{"formula": "AgCuHgSiSe4", "sg": "I-4, tetragonal", "case": "p-type conduction", "xc": "HSE06 + SOC", "thermopower at 900 K for a doping level of 1e+18 cm⁻³ [μV K⁻¹]": 423, "thermopower at 900 K for a doping level of 1e+19 cm⁻³ [μV K⁻¹]": 540, "thermopower at 900 K for a doping level of 1e+20 cm⁻³ [μV K⁻¹]": 350, "thermopower at 900 K for a doping level of 1e+21 cm⁻³ [μV K⁻¹]": 179}
{"formula": "Bi6MoO12", "sg": "R-3, rhombohedral", "case": "electrons in the conduction band", "xc": "r2SCAN + SOC", "thermopower at 900 K for a doping level of 1e+18 cm⁻³ [μV K⁻¹]": -756, "thermopower at 900 K for a doping level of 1e+19 cm⁻³ [μV K⁻¹]": -557, "thermopower at 900 K for a doping level of 1e+20 cm⁻³ [μV K⁻¹]": -361, "thermopower at 900 K for a doping level of 1e+21 cm⁻³ [μV K⁻¹]": -172}